formula & space group & theory & result \\
\hline
AlAgTa & I4mm & rev-vdW-DF2 & mean density of states in a window of roughly ±0.2 eV centred on EF 0.504 states/eV per atom; ⟨vF⟩ 4.007 10⁵ m/s \\
MoTi4 & C2/m & vdW-DF-C09 & mean density of states in a window of roughly ±0.2 eV centred on EF 1.375 states/eV per atom \\
IrBa & R-3m & vdW-DF & mean density of states in a window of roughly ±0.2 eV centred on EF 1.450 states/eV per atom; ⟨vF⟩ 2.560 10⁵ m/s; largest local magnetic moment (spin contribution) 0.000 μ_B \\
NbZrAs & I4/mmm & PBEsol & mean density of states in a window of roughly ±0.2 eV centred on EF 0.538 states/eV per atom \\